First-principles data

## Ca4N2Se [Cmcm]
SevenNet-0 (machine-learned potential) results
formation energy: -1.17 eV/atom

## NiYGe₂ [Cmcm]
PBEsol results
formation energy: -0.78 eV/atom

## ordered Sn₃.₅Si₀.₅Pb₃ [R3m]
r2SCAN results
formation energy: 0.16 eV/atom

## SnZnGe2O6 [R3]
MS2 results
remark: doubtful: it includes the strain energy of another functional's geometry
formation energy: -1.64 eV/atom

## ordered GaTe₀.₆₂₅Se₀.₃₇₅ [Pm], ordered Pm structure with 47% unlike-atom pairs
PBEsol+D3(BJ) results
remark: doubtful: it includes the strain energy of another functional's geometry
formation energy: -0.34 eV/atom

## In₃AgSb₂Se₂ [P4̄m2]
SG4 results
formation energy: -0.14 eV/atom

## SnRu₂Y₃ [P4/mmm]
r2SCAN results
formation energy: -0.50 eV/atom

## TiZr₂Ge₆ [C222]
PBEsol results
formation energy: -0.57 eV/atom

## MgTa₃N [Cmcm]
r2SCAN results
formation energy: -0.43 eV/atom

## ordered MgS₀.₂₅Te₀.₇₅ [P3m1]
vdW-DF-cx results
formation energy: -1.01 eV/atom

## Au₃Ni₅ [Cmmm]
HSE06 results
remark: doubtful: the cell isn't fully relaxed
formation energy: -0.05 eV/atom

## ordered AlP₀.₂₅Sb₀.₇₅ [R3m]
TPSS results
remark: doubtful: it includes the strain energy of another functional's geometry
formation energy: -0.19 eV/atom

## TaRh2Co [Ama2]
r2SCAN results
formation energy: -0.40 eV/atom

## BiCoRh₂ [I4/mmm]
SevenNet-l3i5 (machine-learned potential) results
formation energy: 0.13 eV/atom

## Pt₅Rh₂ [C2/m]
MS-PBEl results
remark: doubtful: it includes the strain energy of another functional's geometry
formation energy: -0.02 eV/atom

## ZrHf₂S₃Se₃ [Cm]
rev-vdW-DF2 results
formation energy: -1.54 eV/atom